Calculations on tetragonal Ru3 Zn1 [No. 123] with DFT-r2SCAN yield a softest optical mode frequency at q = 0 (negative if unstable) of 146.2 1/cm.